Simulation summary

monoclinic TiMo₂SnSe₈ (C2/m), at the lattice parameters of TiMo₂SnS₈ by r²SCAN => DOS near EF (about ±0.4 eV) 0.463 states/eV per atom
orthorhombic Fe₃Co₇ (Amm2) by GGA-PBEsol => E_form 0.07 eV/atom
cubic Al (Fm3̄m), under an applied pressure of 9 GPa by rSCAN => DOS near EF (about ±0.2 eV) 0.324 states/eV per atom, mean carrier speed at the Fermi energy 15.53 10⁵ m/s
tetragonal Al₂AsBi (P4̄m2) by r²SCAN => hole effective mass (harmonic mean over directions) 0.129 m₀, modulus of rigidity (Hill average) 33.93 GPa, VRH Young's modulus 85.14 GPa, elastic constant C11 110.8 GPa, elastic constant C12 20.99 GPa
rhombohedral LiAsO₃ (R3̄c), (0001) in-plane biaxial strain of +1.5% by GGA-PBEsol => strain energy 1.724 meV atom⁻¹, average in-plane stress (σxx + σyy)/2 (tensile > 0) 2.081 GPa
MgZnO2 (P-6m2), -1.5% biaxial strain in the (10-10) plane, other dimensions held by GGA-PBEsol => strain energy 5.439 meV atom⁻¹, average in-plane stress (σxx + σyy)/2 (tensile > 0) -5.001 GPa
GeSi4C5 (R3m), +1.5% biaxial strain in the (0001) plane by GFN1-xTB (tight binding) => hole effective mass (harmonic mean over directions) 0.791 m₀, strain energy 7.438 meV atom⁻¹, average in-plane stress (σxx + σyy)/2 (tensile > 0) 6.758 GPa
6H-SiC (P6₃mc), P63mc symmetry prior to optimization by LDA => E_form -0.26 eV/atom [measured: formation enthalpy = -65.2 kJ/mol (6H, 298 K)]
TaTe₂, atomically thin sheet by GGA-PBEsol => average nearest-neighbor distance 2.779 angstrom, height difference Δz between the highest and lowest atoms 3.675 angstrom, lattice parameter along the a axis 3.612 angstrom, ⟨dNN⟩ (Ta site, 6-fold coordination) 2.779 angstrom
trigonal Co₄Ni₃Al₇ (P3m1) by SevenNet-l3i5 (machine-learned potential) => volume per atom 12.9 Å^3/atom
triclinic ordered Ba₀.₂Ca₀.₈VO₃ (P1) by PBE+U => volume per atom 11.9 Å^3/atom
rhombohedral VAlO₃ (R3̄), -4.5% (0001) biaxial strain, out-of-plane dimension fixed by LAK => magnetization M 0.40 μ_B/atom